Simulation summary

formula, system, method, remark, result
cubic diamond (carbon), "C self-interstitial adjacent to substitutional As (C_i–As_C), charge 0, spin 1/2, about Cs symmetry, nucleus: C with 3 C at 1.40 to 1.45 Å and 1 As at 1.81 Å, 1.4 Å from the atom with the most spin", r2SCAN on HSE06 geometries, its atoms moved far from the named sites, net spin within the atom's Voronoi cell -0.005 electrons
bare hexagonal La2O3(0001), "ordered monolayer of the thiol C8H18S (R-SH → RS* + H*, R = octyl, H* on a surface anion), 3.74 molecules per nm², 2 per cell", rev-vdW-DF2, includes a rearrangement of the surface, N_gauche in the tails 0 per cell; avg. no. of bonds to substrate 3 per molecule; average distance from the adsorbate's S to the surface La atoms it is bonded to 3.10 angstrom